[Cu(CH5N)(H2O)3]⁺ in aqueous solution, roughly seesaw, singlet, ligand bound by 1 amine N; ligand, in any protonation state: methylamine / ωB97M-V/SMD//B3LYP-D4 with 12 explicit outer waters / sum of IAO charges on the outer-shell water molecules 0.23 e
[Ga(C6H4O2)(OH)(H2O)3] in aqueous solution, octahedral, singlet, ligand bound by 2 phenolic O; ligand, in any protonation state: catecholate / ωB97M-V/SMD//B3LYP-D4 with 12 explicit outer waters / sum of IAO charges on the outer-shell water molecules -0.01 e
[Ga(C3H4N2)(H2O)5]³⁺(aq), octahedral, singlet, ligand bound by 1 ring N, protonated at ring N; ligand, in any protonation state: imidazole / ωB97M-V/SMD//B3LYP-D4 with 12 explicit outer waters / sum of IAO charges on the outer-shell water molecules 0.92 e
[Pb(HPO4)(H2O)3] in aqueous solution, pyramidal, with the ion at the apex, singlet, ligand bound by 1 phosphoryl O, protonated at phosphoryl O; ligand, in any protonation state: phosphate / ωB97M-V/SMD//B3LYP-D4 with 12 explicit outer waters / sum of IAO charges on the outer-shell water molecules -0.12 e
aqueous [Fe(NO2)(H2O)5]²⁺, pentagonal bipyramidal, sextet, ligand bound by 2 O; ligand, in any protonation state: nitrite / ωB97M-V/SMD//B3LYP-D4 with 12 explicit outer waters / sum of IAO charges on the outer-shell water molecules 0.76 e
[Zn(C5H7O2)(OH)(H2O)3] in aqueous solution, octahedral, singlet, ligand bound by 2 carbonyl O; ligand, in any protonation state: acetylacetonate / ωB97M-V/SMD//B3LYP-D4 with 12 explicit outer waters / sum of IAO charges on the outer-shell water molecules -0.15 e
aqueous [Pb(C3H4N2)(H2O)5]²⁺, pentagonal pyramidal, singlet, ligand bound by 1 ring N, protonated at ring N; ligand, in any protonation state: pyrazole / ωB97M-V/SMD//B3LYP-D4 with 12 explicit outer waters / sum of IAO charges on the outer-shell water molecules 0.41 e
[Sn(NH3)2(H2O)2]2+ in water, seesaw, singlet / ωB97M-V/SMD//B3LYP-D4 with 12 explicit outer waters / sum of IAO charges on the outer-shell water molecules 0.38 e
aqueous [GeF2(OH)3]⁻ ion, trigonal bipyramidal, singlet / ωB97M-V/SMD//B3LYP-D4 with 12 explicit outer waters / sum of IAO charges on the outer-shell water molecules -0.18 e
[Al(C6H13NO4)(OH)(H2O)4]2+ in water, octahedral, singlet, ligand bound by 1 carboxyl O, protonated at alcohol O ×2 and amine N; ligand, in any protonation state: bicinate / ωB97M-V/SMD//B3LYP-D4 with 12 explicit outer waters / sum of IAO charges on the outer-shell water molecules 0.40 e
[Al(C6H5O7)(H2O)3] in aqueous solution, octahedral, singlet, ligand bound by 1 alcohol O and 2 carboxyl O, protonated at carboxyl O; ligand, in any protonation state: citrate / ωB97M-V/SMD//B3LYP-D4 with 12 explicit outer waters / sum of IAO charges on the outer-shell water molecules 0.28 e
[Fe(H3SiO4)(OH)(H2O)4]⁺ in aqueous solution, octahedral, sextet, ligand bound by 1 O, protonated at O ×3; ligand, in any protonation state: silicate / ωB97M-V/SMD//B3LYP-D4 with 12 explicit outer waters / sum of IAO charges on the outer-shell water molecules 0.38 e
aqueous [SnCl5(H2O)]⁻ ion, octahedral, singlet / ωB97M-V/SMD//B3LYP-D4 with 12 explicit outer waters / sum of IAO charges on the outer-shell water molecules 0.05 e
[Cu(CHO2)(H2O)5]⁺ in aqueous solution, octahedral, doublet, ligand bound by 1 carboxyl O; ligand, in any protonation state: formate / ωB97M-V/SMD//B3LYP-D4 with 12 explicit outer waters / sum of IAO charges on the outer-shell water molecules 0.32 e
aqueous [Ga(C2H3O3)(H2O)4]²⁺, octahedral, singlet, ligand bound by 1 alcohol OH and 1 carboxyl O, protonated at coordinated alcohol O; ligand, in any protonation state: glycolate / ωB97M-V/SMD//B3LYP-D4 with 12 explicit outer waters / sum of IAO charges on the outer-shell water molecules 0.78 e
[Zn(C2O4)(H2O)4] in aqueous solution, octahedral, singlet, ligand bound by 2 carboxyl O; ligand, in any protonation state: oxalate / ωB97M-V/SMD//B3LYP-D4 with 12 explicit outer waters / sum of IAO charges on the outer-shell water molecules 0.09 e
aqueous [TeO(C2H3O2)(OH)4]⁻, octahedral, singlet, ligand bound by 1 carboxyl O; ligand, in any protonation state: acetate / ωB97M-V/SMD//B3LYP-D4 with 12 explicit outer waters / sum of IAO charges on the outer-shell water molecules -0.24 e
aqueous [SbCl(OH)2], trigonal pyramidal, singlet / ωB97M-V/SMD//B3LYP-D4 with 12 explicit outer waters / sum of IAO charges on the outer-shell water molecules -0.03 e
[Ag(C2H2N3)(H2O)] in aqueous solution, linear, singlet, ligand bound by 1 ring N; ligand, in any protonation state: 1,2,4-triazole / ωB97M-V/SMD//B3LYP-D4 with 12 explicit outer waters / sum of IAO charges on the outer-shell water molecules -0.09 e
aqueous [MoF4(H2O)2]⁻, octahedral, quartet / ωB97M-V/SMD//B3LYP-D4 with 12 explicit outer waters / sum of IAO charges on the outer-shell water molecules -0.10 e
aqueous [Fe(C3H4N2)(OH)(H2O)4]²⁺, octahedral, sextet, ligand bound by 1 ring N, protonated at ring N; ligand, in any protonation state: pyrazole / ωB97M-V/SMD//B3LYP-D4 with 12 explicit outer waters / sum of IAO charges on the outer-shell water molecules 0.58 e
[Ru(C4H4O6)(H2O)4]⁺ in aqueous solution, octahedral, doublet, ligand bound by 1 alcohol O and 1 carboxyl O, protonated at alcohol O and carboxyl O; ligand, in any protonation state: L-tartrate / ωB97M-V/SMD//B3LYP-D4 with 12 explicit outer waters / sum of IAO charges on the outer-shell water molecules 0.45 e
[Ba(H2PO4)(H2O)8]⁺ in aqueous solution, tricapped trigonal prismatic, singlet, ligand bound by 1 phosphoryl O, protonated at phosphoryl O ×2; ligand, in any protonation state: phosphate / ωB97M-V/SMD//B3LYP-D4 with 12 explicit outer waters / sum of IAO charges on the outer-shell water molecules 0.45 e
aqueous [NbO(O2)2(H2O)2]⁻ ion, roughly pentagonal bipyramidal, singlet, ligand bound by 4 O; ligand, in any protonation state: peroxide / ωB97M-V/SMD//B3LYP-D4 with 12 explicit outer waters / sum of IAO charges on the outer-shell water molecules -0.15 e
aqueous [MoO2(C2H3O3)(OH)(H2O)], octahedral, singlet, ligand bound by 1 alcohol OH and 1 carboxyl O, protonated at coordinated alcohol O; ligand, in any protonation state: glycolate / ωB97M-V/SMD//B3LYP-D4 with 12 explicit outer waters / sum of IAO charges on the outer-shell water molecules 0.17 e
[Ba(NH3)(OH)(H2O)5]⁺ in aqueous solution, capped octahedral, singlet / ωB97M-V/SMD//B3LYP-D4 with 12 explicit outer waters / sum of IAO charges on the outer-shell water molecules 0.09 e
[Fe(C4H5O6)(H2O)4]2+ in water, octahedral, sextet, ligand bound by 1 alcohol OH and 1 carboxyl O, protonated at alcohol O, carboxyl O and coordinated alcohol O; ligand, in any protonation state: L-tartrate / ωB97M-V/SMD//B3LYP-D4 with 12 explicit outer waters / sum of IAO charges on the outer-shell water molecules 0.76 e
[Zn(NH2OH)(OH)(H2O)4]⁺ in aqueous solution, octahedral, singlet, ligand bound by 1 amine N, protonated at O on N; ligand, in any protonation state: hydroxylamine / ωB97M-V/SMD//B3LYP-D4 with 12 explicit outer waters / sum of IAO charges on the outer-shell water molecules 0.21 e
[PtCl2(OH)4]2− in water, octahedral, singlet / ωB97M-V/SMD//B3LYP-D4 with 12 explicit outer waters / sum of IAO charges on the outer-shell water molecules -0.56 e
[AuCl(H2O)3]2+ in water, square planar, singlet / ωB97M-V/SMD//B3LYP-D4 with 12 explicit outer waters / sum of IAO charges on the outer-shell water molecules 0.82 e
[Pt(C3H2O4)(H2O)2] in aqueous solution, square planar, singlet, ligand bound by 2 carboxyl O; ligand, in any protonation state: malonate / ωB97M-V/SMD//B3LYP-D4 with 12 explicit outer waters / sum of IAO charges on the outer-shell water molecules 0.12 e
[Hf(HO2)2(OH)2(H2O)2] in aqueous solution, pentagonal bipyramidal, singlet, ligand bound by 2 O and 1 OH, protonated at O and coordinated O; ligand, in any protonation state: peroxide / ωB97M-V/SMD//B3LYP-D4 with 12 explicit outer waters / sum of IAO charges on the outer-shell water molecules 0.10 e